Computed values

crystal, space group, system, functional, calculated energy band gap [eV]
Ti₂P₂O₉, "P2₁/c, #14", uniaxially strained by +0.8% along [010], DD-RSH-CAM, 7.40
HgTlN3O6, R3, -, GGA-PBEsol, 1.20